DFT results

## Bi2GeTe4 (R-3m)
r2SCAN+rVV10 results
bulk modulus: 32 GPa

## NdOs2Si2 (I4/mmm)
DFT-PBE results
bulk modulus: 151 GPa

## RbAsO2 (Pbcm)
r2SCAN+rVV10 results
bulk modulus: 25 GPa

## Cs6AlSb3 (P21/m)
r2SCAN+rVV10 results
bulk modulus: 15 GPa

## GdAg2 (Imma)
DFT-r2SCAN results
bulk modulus: 73 GPa

## alpha-cristobalite BeF2 (P41212)
DFT-r2SCAN results
bulk modulus: 9 GPa
experimental value: BeF2 (amorphous): bulk modulus 19 GPa (adiabatic)

## TaSF2 (P4/mmm)
DFT-PBE results
bulk modulus: 107 GPa

## Co3Te8 (R-3)
DFT-r2SCAN results
bulk modulus: 56 GPa